- NbWV4 (F-43m): r2SCAN meta-GGA crystallographic density D_x 9.135 g/cm³, average nearest-neighbor distance ⟨d_NN⟩ 2.633 Å, a 7.043 Å, average Nb-site bond length (16 nearest neighbors) 2.952 Å